Formula, Case, Functional, Remark, Result
non-crystalline SiO2 with 4.1 surface OH groups per square nanometer, "GeH4 adsorbed, 1.45 nm² surface unit cell", transition-state theory on optB88-vdW//r2SCAN+rVV10, not checked against measurements; one patch of a glass that a learned potential made; the reference surface relaxed to a lower form; the slab has a lower form, Arrhenius activation energy for molecular desorption (250 °C) 0.31 eV; log10(k_des/s⁻¹) for molecular desorption at 150 °C 10.5; log10(k_des/s⁻¹) for molecular desorption at 250 °C 11.2; log10(k_des/s⁻¹) for molecular desorption at 350 °C 11.7; log10(k_des/s⁻¹) for molecular desorption at 450 °C 12.0
clean Ru(0001), "trimethylaluminium adsorbed on a full inhibitor layer of acetic acid (bound by AcOH → C2H3O2* + ½ H2; 7.6 per nm²), 1.57 nm² surface unit cell", transition-state theory on optB88-vdW//r2SCAN+rVV10, "not checked against measurements; the inhibitors move aside, over an unknown barrier; with estimated vibrations", Arrhenius activation energy for molecular desorption (250 °C) 0.80 eV; log10(k_des/s⁻¹) for molecular desorption at 150 °C 8.9; log10(k_des/s⁻¹) for molecular desorption at 250 °C 10.8; log10(k_des/s⁻¹) for molecular desorption at 350 °C 12.0
clean W(110), "tetrakis(dimethylamido)hafnium adsorbed on a full inhibitor layer of N,N-dimethylaniline (bound by PhNMe2 → C8H10N* + ½ H2; 2.0 per nm²), 1.48 nm² surface unit cell", transition-state theory on rev-vdW-DF2//r2SCAN+rVV10, not checked against measurements; with estimated vibrations, Arrhenius activation energy for molecular desorption (250 °C) 0.65 eV; log10(k_des/s⁻¹) for molecular desorption at 150 °C 11.3; log10(k_des/s⁻¹) for molecular desorption at 250 °C 12.8
non-crystalline HfO2 with 6.7 surface OH groups per square nanometer, "tetrakis(dimethylamido)hafnium adsorbed on a full inhibitor layer of trichloro(propyl)silane (bound by Si(nPr)Cl3 + H* → SiC3H7Cl2* + HCl; 2.5 per nm²), less one molecule per cell,, 1.19 nm² surface unit cell", transition-state theory on r2SCAN+rVV10, not checked against measurements; one patch of a glass that a learned potential made; with estimated vibrations, Arrhenius activation energy for molecular desorption (250 °C) 0.84 eV; log10 of the frequency factor for molecular desorption in s⁻¹ at 250 °C 19.1; log10(k_des/s⁻¹) for molecular desorption at 150 °C 9.0; log10(k_des/s⁻¹) for molecular desorption at 250 °C 11.0; log10(k_des/s⁻¹) for molecular desorption at 350 °C 12.3